DFT results

Ca3AgGa3Sn2 (space group P-62m), (10-10) surface, 18.8 Å film; r2SCAN; surface energy per unit area 0.81 J m⁻²